Relaxed structures from a DFT study of the reaction TaI5* → TaI4* + I* on Al-terminated Al3Ta(110) precovered with 5.7 I per nm²

They can include metastable forms and reference structures, such as a clean host or a free molecule. Learned potentials proposed many of the starting structures, and made any amorphous part.

A slab (Al66I8Ta18), relaxed in rev-vdW-DF2 with the first 48 atoms held:
92
Lattice="10.8783 0 0 -2.7196 12.8247 0 0 0 30" pbc="T T F"
Al 1.36 2.138 6
Al 4.079 2.138 6
Al 6.799 2.138 6
Al 9.518 2.138 6
Al -1.36 6.412 6
Al 1.36 6.412 6
Al 4.079 6.412 6
Al 6.799 6.412 6
Al -1.36 10.687 6
Al 1.36 10.687 6
Al 4.079 10.687 6
Al 6.799 10.687 6
Al 0 0 7.36
Ta 2.72 0 7.36
Al 5.439 0 7.36
Ta 8.159 0 7.36
Ta 0 4.275 7.36
Al 2.72 4.275 7.36
Ta 5.439 4.275 7.36
Al 8.159 4.275 7.36
Al 0 8.55 7.36
Ta 2.72 8.55 7.36
Al 5.439 8.55 7.36
Ta 8.159 8.55 7.36
Al 1.36 2.138 8.72
Al 4.079 2.138 8.72
Al 6.799 2.138 8.72
Al 9.518 2.138 8.72
Al -1.36 6.412 8.72
Al 1.36 6.412 8.72
Al 4.079 6.412 8.72
Al 6.799 6.412 8.72
Al -1.36 10.687 8.72
Al 1.36 10.687 8.72
Al 4.079 10.687 8.72
Al 6.799 10.687 8.72
Ta 0 0 10.079
Al 2.72 0 10.079
Ta 5.439 0 10.079
Al 8.159 0 10.079
Al 0 4.275 10.079
Ta 2.72 4.275 10.079
Al 5.439 4.275 10.079
Ta 8.159 4.275 10.079
Ta 0 8.55 10.079
Al 2.72 8.55 10.079
Ta 5.439 8.55 10.079
Al 8.159 8.55 10.079
Al 1.35 2.124 11.405
Al 4.085 2.129 11.42
Al 9.524 2.132 11.408
Al 6.805 2.157 11.445
Al 1.355 6.425 11.406
Al 4.081 6.435 11.418
Al 6.796 6.425 11.431
Al 9.501 6.414 11.423
Al 1.366 10.677 11.374
Al 4.076 10.687 11.423
Al 6.796 10.688 11.425
Al -1.357 10.687 11.459
Ta 8.17 0.033 12.71
Ta -0.018 4.281 12.698
Ta 5.434 4.303 12.705
Ta 8.146 8.547 12.731
Ta 2.734 0.002 12.874
Al -0.029 8.505 12.948
Ta 2.713 8.537 12.86
Al 5.473 0.055 12.95
Al 2.698 4.284 13.015
Al 8.149 4.271 13.048
Al 5.445 8.549 12.985
Al 8.162 12.804 13.04
Al 1.285 10.723 13.964
Al 9.48 2.134 14.103
Al 1.318 2.225 14.086
Al 4.137 2.292 14.051
Al 1.339 6.34 14.106
Al 4.085 6.351 14.129
Al 6.809 6.412 14.14
Al 9.475 6.418 14.131
Al 6.852 10.664 14.133
Al 4.193 10.812 14.105
Al 6.812 2.194 14.233
Al -1.393 10.579 14.245
I 3.482 0.541 15.923
I 2.535 9.392 15.879
I -0.007 1.964 16.46
I 0.066 6.397 16.523
I 5.351 6.663 16.541
I 5.883 11.041 16.564
I 6.937 2.482 16.819
I -1.188 10.314 16.83
